DFT results

formula & space group & system & method & remark & surface energy [J/m²] \\
\hline
cubic CdF$_{2}$ & - & (1 1 1) face & r2SCAN meta-GGA & - & 0.48 \\
ordered Ba$_{0.75}$Ca$_{0.25}$O & R$\bar{3}$c & (01$\bar{1}$5) face & r2SCAN meta-GGA & perhaps lowered by a distortion & 0.31 \\
NaDyS$_{2}$ & R$\bar{3}$m & (0001) face & r²SCAN+rVV10 & - & 0.69 \\
CoPtAl & Cmcm & (1 0 0) face & r2SCAN meta-GGA & perhaps lowered by a distortion & 1.83 \\
Sr$_{6}$YGa(BO$_{3}$)$_{6}$ & R$\bar{3}$ & (11$\bar{2}$0) face & r2SCAN meta-GGA & - & 1.04 \\
K$_{2}$LiGaF$_{6}$ & Fm$\bar{3}$m & (1 1 0) face & r2SCAN meta-GGA & - & 0.52 \\
C40 TiSi$_{2}$ & - & (11$\bar{2}$1) face & r2SCAN meta-GGA & - & 1.77 \\
MnGe & P2$_{1}$3 & (2 0 1) face & r2SCAN meta-GGA & - & 1.04 \\
TiSi$_{2}$O$_{6}$ & C2/c & (1 0 0) face & r2SCAN meta-GGA & - & 0.76 \\
MnPdSb$_{6}$ & C2/m & (1 1 $\bar{1}$) face & r2SCAN meta-GGA & - & 0.63 \\
Au2Cd3 & I4/mmm & (211) surface & r2SCAN meta-GGA & perhaps lowered by a distortion & 0.67 \\
K2CuBr3 & Pnma & (111) surface & r2SCAN meta-GGA & - & 0.21 \\
β-VTeO$_{4}$ & - & (1 0 0) face & r2SCAN meta-GGA & - & 0.35 \\
Tc2PdPt8 & C2/m & (601) surface & r2SCAN meta-GGA & - & 2.17 \\
NaZnSb & P4/nmm & (1 0 3) face & r2SCAN meta-GGA & - & 0.36 \\
monazite-type CaSeO$_{4}$ & - & (0 2 1) face & r2SCAN meta-GGA & - & 0.45 \\
Suzuki-type Na$_{6}$MgBr$_{8}$ & - & (2 1 0) face & r2SCAN meta-GGA & - & 0.25 \\
TaCuAg$_{2}$Te$_{4}$ & P$\bar{4}$2m, no. 111 & (210) surface & r²SCAN+rVV10 & - & 0.57 \\
AgMg$_{2}$AlSe$_{4}$ & I$\bar{4}$2m & (0 0 1) face & r2SCAN meta-GGA & - & 0.65 \\
perovskite LuGaO$_{3}$ & Pnma & (1 2 1) face & r2SCAN meta-GGA & - & 1.49 \\
MgCo2O4 & Fd-3m & (100) surface, no spin & r²SCAN+U & - & 1.63 \\
Ho$_{3}$CrO$_{6}$ & R$\bar{3}$ & (0001) face & r2SCAN meta-GGA & may be polar & 1.62 \\
Nb$_{4}$SiC$_{2}$ & Cmcm & (0 0 1) face & r2SCAN meta-GGA & - & 2.47 \\
Sr9Sn3N2 & P-3m1 & (01-11) surface & r2SCAN meta-GGA & - & 0.60 \\